Mn<sub>3</sub>Ni<sub>8</sub>BeAl<sub>4</sub> (No. 123) by DFT-r2SCAN → density 6.73 g/cc, energy above the convex hull of competing phases 44 meV/atom, cohesive energy E<sub>c</sub> 4.54 eV atom⁻¹, total DOS at the Fermi energy 0.55 per eV per atom
CoMn<sub>2</sub>F<sub>6</sub> (No. 2) by r2SCAN+U → density 4.15 g/cc, energy above the convex hull of competing phases 47 meV/atom
orthorhombic BaI<sub>2</sub> by DFT-PBE → density 4.92 g/cc, energy above the convex hull of competing phases 9 meV/atom, cohesive energy E<sub>c</sub> 3.32 eV atom⁻¹ [measured: density 5.15 g/cm³ (orthorhombic, 298 K), cohesive energy 237 kcal/mol, or 3.426 eV per atom]
Tl<sub>4</sub>BaSCl<sub>4</sub> (No. 87) by DFT-r2SCAN → density 5.59 g/cc, energy above the convex hull of competing phases 47 meV/atom, cohesive energy E<sub>c</sub> 3.30 eV atom⁻¹
TaIrSi (No. 216) by DFT-PBE → density 12.66 g/cc, cohesive energy E<sub>c</sub> 7.40 eV atom⁻¹
Y<sub>2</sub>PtGe<sub>6</sub> (No. 38) by DFT-r2SCAN → density 7.41 g/cc, cohesive energy E<sub>c</sub> 4.70 eV atom⁻¹, total DOS at the Fermi energy 0.23 per eV per atom
Rb3Co4O8 (P-4) by r2SCAN+U → density 3.98 g/cc, energy above the convex hull of competing phases 61 meV/atom
CaFe<sub>2</sub>N<sub>3</sub> (No. 36) by DFT-r2SCAN → density 4.30 g/cc, cohesive energy E<sub>c</sub> 4.74 eV atom⁻¹, total DOS at the Fermi energy 0.337 per eV per atom